DFT results

MgGeAs2 (I-42d) | Hartree-Fock (remark: without LO-TO splitting) | highest phonon wavenumber at q = 0 (without LO–TO splitting): 307 1/cm
cubic Zn₄NbTi (F-43m) | GGA-PBEsol (remark: without LO-TO splitting) | highest phonon wavenumber at q = 0 (without LO–TO splitting): 337 1/cm
C54 titanium disilicide, +2.4% strain applied along the [100] axis | r²SCAN (remark: without LO-TO splitting) | highest phonon wavenumber at q = 0 (without LO–TO splitting): 433 1/cm
cubic AlCo₂Cr (Fm-3m) | GGA-PBEsol (remark: without LO-TO splitting) | highest phonon wavenumber at q = 0 (without LO–TO splitting): 362 1/cm